SbF5 (C2/c), absolute temperature 300 K; r2SCAN+rVV10; upper cut-off frequency enclosing 50% of the integrated spectral thermal conductivity κ(ω) 59 cm⁻¹; upper cut-off frequency enclosing 90% of the integrated spectral thermal conductivity κ(ω) 279 cm⁻¹
Al2Cu2Te3Se (C2), absolute temperature 600 K; r2SCAN+rVV10; lattice thermal conductivity along the a axis within a single 100 nm grain 2.0 W/m-K; lattice contribution to the thermal conductivity along b within one grain of size 100 nm 2.0 W/m-K; lattice thermal conductivity κL of an individual 100 nm crystallite along the c axis 2.1 W/m-K
Ba3Cr2WO9 (P63/mmc); HSE06; high-frequency dielectric constant 4.76; optical index n 2.18; birefringence Δn 0.059; sub-gap reflectivity R 0.138; αe 26.3 Å³ per formula unit
Mg5SeS4 (I4/mmm), absolute temperature 300 K; r²SCAN; upper cut-off frequency enclosing 50% of the integrated spectral thermal conductivity κ(ω) 72 cm⁻¹; upper cut-off frequency enclosing 90% of the integrated spectral thermal conductivity κ(ω) 203 cm⁻¹
NaHSO4·H2O (Cc); r²SCAN (remark: signs depend on the cell's orientation); linear electrooptic coefficient r33 (electronic only) 0.33 pm/V; linear electrooptic coefficient r53 (electronic only) 0.01 pm/V; linear electrooptic coefficient r31 (electronic only) 0.00 pm/V; linear electrooptic coefficient r62 (electronic only) -0.30 pm/V; linear electrooptic coefficient r21 (electronic only) -0.31 pm/V; linear electrooptic coefficient r23 (electronic only) 0.13 pm/V
RbIO3 (R3m); r²SCAN; mean on-site force constant Φii of Rb 27 N/m; mean on-site force constant Φii of I 643 N/m; mean on-site force constant Φii of O 197 N/m
Ca5Al2Si2N8 (Pbcn); r²SCAN; mass-specific isochoric heat capacity at 298 K 0.711 J/(g K)
Ag2BaGeSe3S (P1); r2SCAN + SOC (remark: The undoped crystal's own electrons and holes change the coefficient by 10 μV/K or more up to 10¹⁹ per cm³ at 900 K, and the second set's often at heavier doping and lower temperature too. Those values hang on the gap, and on giving electrons and holes the same relaxation time. r2SCAN usually makes a gap too narrow. HSE06 gives these bands a gap of 1.13 eV); relaxation-time-normalized electrical conductivity of the undoped crystal at 300 K 9.6e-06 ×10¹⁸ per Ω m s; relaxation-time-normalized electrical conductivity of the undoped crystal at 600 K 0.0093 ×10¹⁸ per Ω m s; relaxation-time-normalized electrical conductivity of the undoped crystal at 900 K 0.12 ×10¹⁸ per Ω m s
VLi3O4 (Pmn21); r²SCAN; highest longitudinal piezoelectric constant e 0.72 C m⁻²; maximum d33 over all directions 10.8 pC/N; maximum shear piezoelectric charge constant 12.8 pC/N; absolute value of the hydrostatic piezoelectric modulus dh 1.9 pC/N; longitudinal g_max 145 mV m/N; (k_t²)_max 7.2 %
LiK3P2O7 (C2221); r²SCAN; centre wavenumber of the strongest Raman band 1011 cm⁻¹; percent of the area under the Raman spectrum due to the strongest band 38; scattering efficiency of the strongest Raman line 34 ×10⁻⁹ per cm per sr; Raman scattering efficiency dS/dΩ summed over all modes 91 ×10⁻⁹ per cm per sr; mean optical dielectric constant 2.33
MoLiO2 (R-3m); r2SCAN+U; rms vibrational amplitude of lithium along a single axis at T = 298 K 0.148 Å; rms vibrational amplitude of molybdenum along a single axis at T = 298 K 0.070 Å; rms vibrational amplitude of oxygen along a single axis at T = 298 K 0.083 Å
La2Si2O7 (P1), electron carriers; r2SCAN + SOC (remark: The electrons are so heavy that they may hop rather than move in bands, which the calculation assumes); S (900 K, doping 1e+18 cm⁻³) -800 uV/K; S (900 K, doping 1e+19 cm⁻³) -602 uV/K; S (900 K, doping 1e+20 cm⁻³) -404 uV/K; S (900 K, doping 1e+21 cm⁻³) -204 uV/K
SnGeS3 (P21/c), electron carriers; r2SCAN + SOC; maximum PF/τ at 300 K 13 ×10¹⁰ W/(m K² s); maximum PF/τ at 600 K 32 ×10¹⁰ W/(m K² s); maximum PF/τ at 900 K 46 ×10¹⁰ W/(m K² s)
SnZnAsP (R3m); r²SCAN; average frequency weighted by the Zn partial VDOS 140 cm⁻¹; average frequency weighted by the Sn partial VDOS 136 cm⁻¹; average frequency weighted by the As partial VDOS 170 cm⁻¹; average frequency weighted by the P partial VDOS 283 cm⁻¹
Pd5Ca4P5 (Cmcm); GGA-PBEsol; a-axis resistivity at 300 K 30 μΩ-cm; 300 K resistivity in the b direction 60 μΩ-cm; ρc(300 K) 77 μΩ-cm
ZnYAsO (P4/nmm), hole transport; r2SCAN + SOC; S (600 K, doping 1e+18 cm⁻³) 666 uV/K; S (600 K, doping 1e+19 cm⁻³) 469 uV/K; S (600 K, doping 1e+20 cm⁻³) 277 uV/K; S (600 K, doping 1e+21 cm⁻³) 104 uV/K